DFT results

Within r2SCAN+rVV10 with HSE06 band edges, $\mathrm{Re_{Sb}}$ in rhombohedral antimony(III) telluride (R$\bar{3}$m) (remark: a lower state may be missing; this method missed its lab check) is found to have an upper limit of the stable charge-state range of 1 e.